First-principles data

MgInF$_5$ (space group C2/c), (001) surface
functional: r2SCAN
remark: perhaps lowered by a distortion
surface energy: 0.3 J m-2

FeGa$_2$Se$_4$ (space group P$\bar{3}$m1), (0001) surface
functional: r²SCAN+rVV10
surface energy: 0.1 J m-2

zinc-blende ZnTe, temperature: 300, grain: 20
functional: r2SCAN
κ$_L$ along the highest-κ direction at room temperature (r2SCAN, BTE): 19.11 W m-1 K-1
directionally averaged lattice thermal conductivity κ$_l$ at room temperature for a monoisotopic composition (Peierls–Boltzmann equation, r2SCAN): 19.93 W m-1 K-1
relative weight of four-phonon processes in the scattering of heat-conducting phonons at room temperature (r2SCAN Boltzmann transport): 23.4 %
MFP below which phonons contribute 50% of κ$_{lat}$ at room temperature (r²SCAN, BTE): 454.6 nm
lattice thermal conductivity along the a axis at room temperature from the Boltzmann transport equation with r2SCAN: 19.11 W m-1 K-1
component of the lattice thermal conductivity tensor along b at room temperature (DFT-r2SCAN, BTE): 19.11 W m-1 K-1
lab value: thermal conductivity = 0.18 W/(cm K) (300 K, lattice part)

defect chalcopyrite CdAl$_2$Se$_4$
functional: r2SCAN
κ$_L$ along the highest-κ direction at room temperature (r2SCAN, BTE): 5.03 W m-1 K-1

PbLu2Se4 (space group Pnma)
functional: HSE06
magnetization M: 0.0 μB per atom

ZrRhCu (space group P4/nmm), (111) surface
functional: r2SCAN
surface energy: 1.8 J m-2

La$_4$GeTe$_3$ (space group Cmmm)
functional: r²SCAN+rVV10, for the best-conducting or the mean polarisation
lowest plasmon resonance energy (max-conductivity or avg. polarization): 1.16 eV

HgGa$_2$O$_4$ (space group Fd$\bar{3}$m)
functional: r2SCAN
bulk modulus B$_0$: 176 GPa